Calculated properties

r2SCAN predicts that SrZnAl (Pnma) has an electron occupation of the 3d subshell per zinc atom of 10, a zinc 3d band centre (filled states only, Fermi level at zero) of -7.17 eV, an electron occupation of the 3p subshell per aluminum atom of 3.2 and an aluminum 3p band centre (filled states only, Fermi level at zero) of -1.63 eV.
r2SCAN+rVV10 gives In4SbSe3 (I4/mmm) an electron occupation of the 5s subshell per indium atom of 1.3, an indium 5s band centre (filled states only, Fermi level at zero) of -4.94 eV, an electron occupation of the 5p subshell per indium atom of 1.5, an electron occupation of the 5s subshell per antimony atom of 1.5, an antimony 5s band centre (filled states only, Fermi level at zero) of -9.62 eV and an electron occupation of the 5p subshell per antimony atom of 3.5.
r2SCAN predicts that tetragonal ordered Mg7In0.5Ga0.5 (P4/mmm, No. 123) has an electron occupation of the 5s subshell per indium atom of 1.7, an indium 5s band centre (filled states only, Fermi level at zero) of -5.73 eV, an electron occupation of the 5p subshell per indium atom of 3.7, an indium 5p band centre (filled states only, Fermi level at zero) of -2.61 eV, an electron occupation of the 4s subshell per gallium atom of 1.8 and a gallium 4s band centre (filled states only, Fermi level at zero) of -6.03 eV.
r2SCAN+rVV10 gives monoclinic ordered Cs0.5Rb0.5Te0.5Se1.5 (C2/m, No. 12) an electron occupation of the 5p subshell per cesium atom of 6.0, a VBM-referenced center of mass of the occupied Cs 5p partial DOS of -7.76 eV, an electron occupation of the 4p subshell per rubidium atom of 6.0, a VBM-referenced center of mass of the occupied Rb 4p partial DOS of -10.12 eV, an electron occupation of the 5s subshell per tellurium atom of 1.8 and a VBM-referenced center of mass of the occupied Te 5s partial DOS of -11.71 eV.